{"formula": "wurtsalt N₂ZnZr", "xc": "r²SCAN", "formation energy [eV/atom]": -1.17}
{"formula": "Cu2HgZrSe2Te2", "sg": "Fmm2", "case": "+2% biaxial strain in the (100) plane, other dimensions held", "xc": "GGA-PBEsol", "lowest optical phonon at the zone centre (negative if imaginary) [cm⁻¹]": 28.01}
{"formula": "MoZr₂C₃ (molybdenum zirconium carbide)", "sg": "P3m1", "xc": "PET-OMat-S (machine-learned potential)", "elastic constant C44 [GPa]": 30.72, "Poisson's ratio (Hill average)": 0.399, "longitudinal speed of sound in a polycrystal [km/s]": 5.936, "transverse speed of sound in a polycrystal [km/s]": 2.437, "elastic Debye temperature [K]": 331.9}
{"formula": "Mo₂SnP (molybdenum tin phosphide)", "sg": "Pmn2₁", "case": "on the lattice of Mo2AsP", "xc": "r²SCAN", "density of states within about 0.2 eV of the Fermi level [states/eV per atom]": 0.522}
{"formula": "Hg2Zn4S5Se", "sg": "R3m", "case": "+1% biaxial strain in the (0001) plane", "xc": "PET-OMat-S (machine-learned potential)", "lowest optical phonon at the zone centre (negative if imaginary) [cm⁻¹]": 23.06}
{"formula": "Ti2GaN", "sg": "R3m", "xc": "SevenNet-l3i5 (machine-learned potential)", "formation energy [eV/atom]": -1.22}
{"formula": "Ca-La-Co-Ni compound Ca₂La₄CoNi₃", "sg": "Cm", "case": "+2% biaxial strain in the (001) plane", "xc": "PET-OMat-S (machine-learned potential)", "volume [Å³/atom]": 26.9}
{"formula": "Nb₃Se₂Te₄", "sg": "P3m1", "case": "at 2 GPa", "xc": "rVV10", "volume [Å³/atom]": 25.6}
{"formula": "Zr-Pd-Li-Ag compound Zr₂Pd₂LiAg", "sg": "Amm2", "xc": "GGA-PBEsol", "remark": "doubtful: the cell and its end members may not have kept one structure", "energy of mixing from ZrPdAg and ZrPdLi in the I4mm structure [meV/atom]": -18.64}
{"formula": "beta-aluminum titanate", "case": "+2% uniaxial strain along [001], other dimensions held", "xc": "PET-OMAD-S+D3(BJ) (machine-learned potential)", "energy relative to the unstrained cell [meV/atom]": 3.751, "uniaxial stress, positive in tension [GPa]": 5.769}
{"formula": "As₂Ga₅N₃", "sg": "R3m", "case": "-2% biaxial strain in the (10-10) plane", "xc": "GGA-PBEsol", "remark": "without LO-TO splitting", "highest zone-center phonon frequency [cm-1]": 648}
{"formula": "barium metaniobate", "sg": "C2/m", "case": "on the lattice of SrNb2O6", "xc": "HSE", "mean distance to the nearest neighbour [Å]": 1.930, "mean distance from the Ba site to its 6 nearest neighbours [Å]": 2.575}
{"formula": "AgK₄O₂RbTe", "sg": "P4/mmm", "xc": "GGA-PBEsol", "mean electron effective mass [m_e]": 0.56}
{"formula": "sodium aluminate", "sg": "I4̄2d", "case": "on the lattice of NaGaO2", "xc": "r²SCAN", "lowest optical phonon at the zone centre (negative if imaginary) [cm⁻¹]": 105.4, "mean electronic relative permittivity": 2.517, "long-wavelength refractive index (mean over directions)": 1.587, "birefringence (extraordinary less ordinary index)": 0.019, "measured": "unstrained NaAlO2 (Pna21): refractive index 1.566 (at 589 nm)"}
{"formula": "iron diboride", "sg": "Pnma", "case": "at 20 GPa", "xc": "r²SCAN", "remark": "without LO-TO splitting", "highest zone-center phonon frequency [cm-1]": 1005}
{"formula": "NaLiSnF6", "sg": "P312", "xc": "PBEsol+SOC", "calculated band gap [eV]": 5.30}
{"formula": "Zr2Sn", "sg": "I4/mmm", "xc": "r²SCAN", "bulk modulus [GPa]": 110}
{"formula": "GeSiTi₄", "sg": "I422", "xc": "GGA-PBEsol", "remark": "without LO-TO splitting", "highest zone-center phonon frequency [cm-1]": 414}
{"formula": "Pt-Al compound Pt₂Al₃", "sg": "R3̄m", "xc": "r²SCAN", "lowest optical phonon at the zone centre (negative if imaginary) [cm⁻¹]": 59.11}
{"formula": "GeSbSe₃", "sg": "R3m", "xc": "HSE03+SOC", "density of states within about 0.2 eV of the Fermi level [states/eV per atom]": 0.634}
{"formula": "FScSe", "sg": "C2/m", "case": "+0.75% biaxial strain in the (001) plane", "xc": "rVV10", "volume [Å³/atom]": 18.5}
{"formula": "Ti3Mo", "sg": "Amm2", "xc": "PET-OMat-S (machine-learned potential)", "bulk modulus [GPa]": 127}
{"formula": "Cl₂IMg₃N", "sg": "Pm", "xc": "r2SCAN+rVV10", "mean electron effective mass [m_e]": 0.32}
{"formula": "Zr-Rh-Zn compound ZrRh₂Zn", "sg": "Fm3̄m", "xc": "GGA-PBEsol", "volume [Å³/atom]": 15.1}